{"compound": "Bi1 O7 Sn2 Y1", "space_group": "Imma, no. 74", "method": "the Bethe-Salpeter equation (on r2SCAN's bands)", "binding energy of the lowest singlet exciton by the Bethe-Salpeter equation [eV]": 0.298, "separation of the lowest singlet from the first that isn't dark [meV]": 0.000}